Computed values

Calculations on a manganese-for-hafnium substitution in m-hafnium oxide (charge +1, spin 2, about C1 symmetry, nucleus: Hf with 7 O at 2.04 to 2.22 Å, 3.1 Å from the atom with the most spin) with DD-PBE0 on HSE06 geometries (remark: hardly checked against measurements for such a metal; the ground state is unsure; the isotropic part lacks core polarization) yield an isotropic ¹⁷⁷Hf hyperfine coupling a of 6.30 MHz and an axial ¹⁷⁷Hf hyperfine coupling b (A∥ = a + 2b) of 0.39 MHz.